a SnSe$_{2}$-supported ZrSSe layer (Se-Zr-S upward) in AbC CaB registry (anion positions in capital letters, lowest plane first, strained to remove the lattice mismatch) was studied in optB86b-vdW (remark: not checked against measurements; sensitive to the choice of valence shells), where its energy relative to AbC AbC stacking equals 88.33 meV per unit cell and its interlayer spacing between the facing atomic planes equals 3.640 Å.
The band of the antisymmetric deformation of CH3 bonded to C (mixed with the scissor of CH2 bonded to C and N; 4 modes per cell) at the reacting site after the step O-H* + SiMe3(NEt2) → O-SiMe2(NEt2)* + CH4 on α-cristobalite SiO$_{2}$(101) surface with 4.9 single silanol groups per nm² (cell covering 1.6 square nanometres) was studied in DFT (PBEsol) (remark: such values missed their lab check in r2SCAN+rVV10; the product may have lower forms), where its harmonic wavenumber (intensity-weighted mean) equals 1413 cm-1.
Manganese in an interstitial position in zinc-blende ZnTe was studied in r2SCAN+rVV10 with HSE06 band edges (remark: a lower state may be missing; the guest may have taken a host atom's site; such peaks were too low in GaN), where its emission peak if radiative (hole capture at charge 0) equals 1.20 eV.
Within HSE06-D3//r2SCAN+rVV10, H3SiNMe2 on the clean NiO(100) surface (adsorbed as the whole molecule, 0.73 per square nanometre) (remark: not checked against measurements; no Hubbard U) is found to have an adsorption energy (negative if bound) of -1.86 eV.
Within r2SCAN with HSE06 band edges, vanadium (V, which isn't a vacancy) on Y's site in YAG (Y3Al5O12) (Ia-3d) (in the growth that favours it most, with chemical potentials relative to the elements of -2.13 eV for V and -5.54 eV for Y) (remark: not checked against measurements) is found to have a formation energy with Fermi level at valence band top (charge +2) of -2.30 eV, a formation energy with Fermi level at valence band top (charge +1) of -1.10 eV, a formation energy with Fermi level at valence band top (charge 0) of 1.09 eV, a formation energy with Fermi level at valence band top (charge -1) of 5.66 eV and a formation energy with Fermi level in mid gap of 1.09 eV.
Migration of the manganese interstitial in Ti$_{3}$SiC$_{2}$ (titanium silicon carbide) (P6$_{3}$/mmc, no. 194) was studied in optB86b-vdW on r2SCAN geometries, where its magnetic moment of Mn (in the lowest state) equals 0 μB.
Si-site Cr at the Si-core 90° partial (Shockley type, basal plane) in SiC (silicon carbide) (P6$_{3}$mc, no. 186) (4H polytype, Burgers vector 1/3⟨1-100⟩, line along ⟨11-20⟩, glide plane (0001), core structure: glide set, with the single-period reconstruction, one defect per 12.3 Å of line) was studied in HSE06 on r2SCAN geometries (remark: the same calculation in r2SCAN missed its lab check in Si), where its binding energy to the dislocation (positive if they attract, charge 0) equals 1.02 eV, its binding energy to the dislocation (positive if they attract, charge +1) equals 2.29 eV and its binding energy to the dislocation (positive if they attract, charge -1) equals 1.65 eV.
Within binary-encounter-Bethe (BEB) theory on G0W0 levels//ωB97X-D3(BJ), gaseous Zn(OSiH3) (name: (siloxo)zinc) (remark: not checked against measurements) is found to have an electron-impact ionization rate coefficient (Maxwellian electrons, kT = 2 eV) of 2.8e-16 m³/s, an electron-impact ionization rate coefficient (Maxwellian electrons, kT = 3 eV) of 2.1e-15 m³/s, an electron-impact ionization rate coefficient (Maxwellian electrons, kT = 5 eV) of 1.3e-14 m³/s and an electron-impact ionization rate coefficient (Maxwellian electrons, kT = 10 eV) of 6.4e-14 m³/s.
The reaction O-AlMe2* + H2O → O-AlMe(OH)* + CH4 (co-reactant's ligand exchange; following O-H* + AlMe3 → O-AlMe2* + CH4; the grafted Al is bonded to one O and one OH of the surface) on monoclinic HfO$_{2}$(-111) bearing 2.3 terminal OH and 2.3 bridging OH per nm² (hydroxylated) (calculated in a cell of 1.31 square nanometers) was studied in transition-state theory on rev-vdW-DF2//r2SCAN+rVV10 (remark: r2SCAN+rVV10 missed its lab check on barriers; a higher saddle may lie on the way; the barrier may be largely the molecule's release from another site), where its log10 of the rate of crossing the barrier in s⁻¹ (from the gas at 1 Torr, per free site, 400 °C) equals 4.7, its log10 of the rate constant of crossing the barrier in s⁻¹ (from the adsorbed state, 100 °C) equals 1.7, its log10 of the rate constant of crossing the barrier in s⁻¹ (from the adsorbed state, 200 °C) equals 4.1, its log10 of the rate constant of crossing the barrier in s⁻¹ (from the adsorbed state, 300 °C) equals 5.7 and its log10 of the rate constant of crossing the barrier in s⁻¹ (from the adsorbed state, 400 °C) equals 6.8.
Within r2SCAN meta-GGA, Sc-site P at the commensurate Al$_{3}$Sc(111)/TiN(111) heterointerface, N-terminated on the TiN side (most compressed Sc site, solute density 1/0.87 nm⁻², coincidence cell 1:4, twist 0°, ε(TiN) = -3.4%, -3.4%) (remark: not checked against measurements; an idealized interface, with no sites tried inside the TiN; the solute relaxes over 1 Å off that site) is found to have a segregation energy from a substitutional site in bulk Al3Sc (negative if bound) of -0.08 eV.
the reaction Si2H6* → SiH3SiH2* + H* on Ru/Si-terminated CsCl-type RuSi(110) precovered with 6.2 CO per nm² (0.97 nm² cell) was studied in RPBE//rev-vdW-DF2 (remark: not checked against measurements; an adsorbate has partly split; an adsorbed state may be short-lived; it may split as it lands), where its reaction energy (each species adsorbed separately) equals -1.02 eV.
Within ωB97M-V//ωB97X-D3(BJ), gaseous AsH(NEtMe)2 (name: bis(ethylmethylamino)arsine) is found to have a N 2p share of the orbital emptied by vertical ionization of 78 %, a H 1s share of the orbital emptied by vertical ionization of 13 %, a C 2p share of the orbital emptied by vertical ionization of 6 % and a root-mean-square radius of the orbital emptied by vertical ionization of 2.2 Å.
A platinum-on-indium substitution in ZB indium phosphide (charge-state-specific ground-state geometry) was studied in HSE06 hybrid DFT (remark: the spin is unsure), where its transition level above the valence band top at a hydrostatic volume change of -1.5% (0/-1) equals 0.840 eV, its transition level above the valence band top at a hydrostatic volume change of +1.5% (0/-1) equals 0.851 eV, its transition level above the valence band top at -2% biaxial strain in the (001) plane in the most favourable orientation (0/-1) equals 0.680 eV, its transition level above the valence band top at +2% biaxial strain in the (001) plane in the most favourable orientation (0/-1) equals 0.651 eV, its transition level above the valence band top at -1% strain under uniaxial stress along [110] in the most favourable orientation (0/-1) equals 0.779 eV and its transition level above the valence band top at +1% strain under uniaxial stress along [110] in the most favourable orientation (0/-1) equals 0.764 eV.
An added Sn atom in Ni2Si (Pnma) (having taken the site of one Si, which it pushed off) was studied in r2SCAN meta-GGA, where its Bader charge of Sn equals 0.59 e, its magnetic moment of Sn equals 0 μB, its relaxation volume equals 27.8 Å³, its shortest Sn-Ni distance equals 2.43 Å and its shortest Sn-Si distance equals 2.79 Å.
An O atom (bonded to 1 In and 3 Zn; 3.88 Å from the defect) at interstitial H (charge -1; as a hydroxyl; nearest metals Zn at 2.4 Å, Zn at 2.4 Å, Zn at 2.7 Å, Zn at 2.8 Å and Zn at 2.9 Å) in amorphous indium zinc oxide with an atomic In:Zn ratio of 1:3 was studied in r2SCAN meta-GGA (remark: such values missed their lab check; a learned potential made the glass; it may ionize in a larger cell; metals trap two of the electrons, and in HSE06 such forms are almost never as stable as charge +1; includes a lasting rearrangement of the glass), where its quadrupole coupling C_Q of ¹⁷O equals 1.43 MHz and its field-gradient asymmetry η equals 0.73.
Within r2SCAN meta-GGA, a free-standing 2 nm thick (0001) film of Cu2Al3 (P-3m1) (20 atomic layers, both faces Al-terminated and cut 0.95 Å above the next Cu layer, 300 K, current along [11-20], by projection on atomic spheres) (remark: magnetic here, unlike the bulk, perhaps spuriously; another spin state competes) is found to have a share of the ballistic conductance (layer 7 from the top, Cu) of 7.2 %, a share of the ballistic conductance (layer 8 from the top, Al) of 2.1 %, a share of the ballistic conductance (layer 9 from the top, Cu) of 6.8 % and a share of the ballistic conductance (layer 10 from the top, Al) of 2.7 %.
Within r2SCAN on HSE06 geometries, a calcium–lithium defect pair (Ca$_{\mathrm{Al}}$–Li$_{\mathrm{Al}}$) in wurtzite aluminum nitride (P6$_{3}$mc, no. 186) (charge -2, spin 1/2, about Cs symmetry, nucleus: Al with 4 N at 1.86 to 1.90 Å, 4.5 Å from the atom with the most spin, mean of 2 alike) is found to have a quadrupole coupling eQVzz/h of ²⁷Al of 2.93 MHz and a net spin on the atom (in its Voronoi cell) of 0.003 electrons.
non-polar orthorhombic (Pbcn) HfO2 with S on 1.56% of the anion sites (Hf$_{32}$O$_{63}$S periodic cell, no epitaxial constraint, relaxed lattice) was studied in r2SCAN meta-GGA (remark: not checked against measurements), where its shortest edge of the pseudocubic cell equals 4.927 Å, its middle edge of the pseudocubic cell equals 5.232 Å and its longest edge of the pseudocubic cell equals 5.747 Å.
Within r2SCAN ΔSCF on r2SCAN+rVV10 geometries, a surface O atom (bonded to 3 Al, and to Si of the adsorbate; level with the adsorbate-free surface's top heavy atom; one of 3 alike) beside reacted SiCl2 (split into Si (on O) and 2 × Cl (on Al)) on bare α-Al2O3(0001) (coverage 0.73 per nm²) (remark: its lab check passed, but had no case like this; other products may be lower) is found to have a core-level O 1s binding energy (from the vacuum level of the adsorbate-free surface, calibrated to one measured line) of 536.31 eV, a core-level O 1s binding-energy shift (relative to the substrate's own line) of 0.97 eV, an initial-state part of the O 1s shift (relative to the substrate's own line) of 1.01 eV and a final-state (screening) part of the O 1s shift (relative to the substrate's own line) of -0.04 eV.
Within r2SCAN+rVV10 on rescaled r2SCAN geometries, interstitial B in Ru2Al3 (I4/mmm) (most stable site, B next to 2 Al and 4 Ru, B taken from α-rhombohedral B) (remark: not checked against measurements) is found to have a solution energy (without zero-point energy) of 1.02 eV.
Antimony diffusing by the vacancy mechanism in RhSi (rhodium silicide) (Pnma, no. 62) (substitutional on the Si site, paired with a Si vacancy, b < a < c setting) was studied in PBEsol on r2SCAN geometries (remark: not checked against measurements; activation energies built on it missed their lab check), where its migration barrier (along [010]) equals 1.51 eV, its upper bound on the migration barrier (in all three dimensions) equals 2.97 eV and its top of the highest hop in which the guest moves (above the lowest guest-vacancy pair) equals 1.51 eV.
A Ga atom (with a share of the trapped electrons; neighbours O at 1.88, 1.88 and 1.99 Å; nearest metal Zn at 2.50 Å; 2.54 Å from the defect) at interstitial H (charge -1; as a hydroxyl; nearest metals Zn at 2.3 Å, Zn at 2.4 Å, Zn at 2.5 Å, Ga at 2.5 Å and Zn at 2.7 Å) in amorphous gallium zinc oxide with an atomic Ga:Zn ratio of 1:5 was studied in HSE06 on r2SCAN geometries (remark: such values missed their lab check; a learned potential made the glass; metals trap two of the electrons, and in HSE06 such forms are almost never as stable as charge +1; includes a lasting rearrangement of the glass), where its quadrupole coupling C_Q of ⁷¹Ga equals -23.7 MHz and its field-gradient asymmetry η equals 0.52.
Within r2SCAN meta-GGA, Cd-doped InAlP$_{2}$ (P-4m2, 6.25% of In sites substituted, 6.8×10²⁰ cm⁻³) (atomically ordered alloy, neutral dopants on a regular lattice, r2SCAN cell of the dopant-free crystal, SOC off) (remark: not checked against measurements) is found to have a shift of the valence band edge on doping (aligned at the host's cores) of 0.088 eV, a spectral weight kept by the valence band edge of 95 %, a share of the valence band edge on Cd of 3.1 %, a shift of the conduction band edge on doping (aligned at the host's cores) of 0.060 eV, a spectral weight kept by the conduction band edge of 99 % and a share of the conduction band edge on Cd of 1.4 %.
Within PBE0-D3(BJ)/SMD//B3LYP-D4, the aqueous cleavage of the Ge-Si bond of GeH2(SiH3)-SiH3 (a cluster model of SiGe) by HF (2 further explicit waters, etchant at 1 mol/L, direct path with no adduct) (remark: this method missed its lab check; ωB97M-V's barriers for Ge and SiGe are far above those from measured etch rates) is found to have a Gibbs energy barrier at 25 °C (largest rise from the reactants or any minimum reached first) of 187.4 kJ/mol and a log10 of the Eyring rate per bond in s⁻¹ (25 °C, 1 mol/L of etchant) of -20.0.